{"formula": "freestanding GaN thin film with (0001) orientation and 6 cation layers derived from the wurtzite structure (P63mc)", "case": "2 by 2 cell, the positive face taking up 1 Cl⁻ and the negative face the same number of H⁺ for every 35 Å²", "xc": "PBEsol on r²SCAN+rVV10 geometries", "remark": "not checked against measurements; unsure, as the film's gap is nearly or fully closed in r2SCAN+rVV10; without spin, though a triplet is lower in r2SCAN+rVV10; includes the effect of the field from its faces' net charge; it may have no barrier to the lower form; only metastable", "surface excess energy per unit area relative to the parent crystal and gaseous HCl at 0 K, averaged over both sides [J/m^2]": 1.865, "E_rel (refs. bulk P63mc WZ and free HCl, 0 K) [meV per cation]": 340.8, "reaction energy relative to the bare film per pair of charges added to the surfaces, with uptake of HCl (negative if favorable) [eV]": -5.348}
{"formula": "Pca2_1 HfO2 (001) slab in vacuum (2 cation layers)", "case": "bulk P along [001], H2O surface density of 2 per 26 Å² on each of the two faces", "xc": "PBEsol on r²SCAN+rVV10 geometries", "remark": "not checked against measurements; includes the effect of the field from its faces' net charge; it may have no barrier to the lower form; only metastable", "surface excess energy per unit area relative to the parent crystal and gaseous H2O at 0 K, averaged over both sides [J/m^2]": -0.134, "energy above the monoclinic bulk (space group P21/c), with H2O referenced to the free molecule at 0 K [meV per cation]": -49.4}
{"formula": "Pca2_1 ZrO2 (001) slab in vacuum (5 cation layers)", "case": "bulk polarization along c, pristine surfaces, named by the polarization of the unrelaxed slab", "xc": "PBEsol on r²SCAN+rVV10 geometries", "remark": "not checked against measurements; the film left that phase as it relaxed, and what it became depends on the search", "surface excess energy per unit area relative to the parent crystal, averaged over both sides [J/m^2]": 1.489, "relative energy with the bulk monoclinic (P21/c) phase set to zero [meV per cation]": 548.5, "E_vac at the face with positive polarisation charge referenced to E_vac at the face with negative polarisation charge [eV]": -0.03}
{"formula": "Pca2_1 Hf0.5Zr0.5O2 (011) slab in vacuum (8 cation layers)", "case": "polar axis along [001], Hf and Zr ordered in alternate layers, 1×2 supercell, OH⁻ and H⁺ adsorbed on the positive and negative faces respectively, 3 of each per 75 Å²", "xc": "r²SCAN+rVV10", "remark": "not checked against measurements; includes the effect of the field from its faces' net charge; it may have no barrier to the lower form; only metastable", "surface excess energy per unit area relative to the parent crystal and gaseous H2O at 0 K, averaged over both sides [J/m^2]": 1.176, "energy above the monoclinic bulk (space group P21/c), with H2O referenced to the free molecule at 0 K [meV per cation]": 382.7, "E_rel with respect to the lowest minimum located for this film [meV per cation]": 6}